{"compound": "HfNi2Cu", "space_group": "I-4m2", "method": "r²SCAN", "energy of formation [eV/atom]": -0.35}
{"compound": "η-Hf3N2", "space_group": "R-3m", "method": "HSE", "density of states within about 0.2 eV of the Fermi level [states/eV per atom]": 0.206}
{"compound": "La2PtAg3", "space_group": "Pmm2", "method": "r2SCAN+rVV10", "volume [Å³/atom]": 23.7}
{"compound": "Li6Au2IBr3", "space_group": "C2", "method": "DD-r2SCANH", "theoretical smallest direct gap [eV]": 3.504}